HSE06 hybrid DFT gives ZrSnO4 in P-42_1m, no. 113 a ΔE vs. I41md order of -0.177 meV per atom.